Computed values

Q: What does r2SCAN, for the best-conducting or the mean polarisation give for SnAlLi₆ in P4/mmm?
A: The energy of the lowest plasmon for the best-conducting or the mean polarisation is 2.29 eV.

Task: estimate the HSE06 result for Li3Sr2I7 in C2/m.
Answer: calculated least direct gap 4.58 eV and calculated band gap with spin-orbit coupling 3.96 eV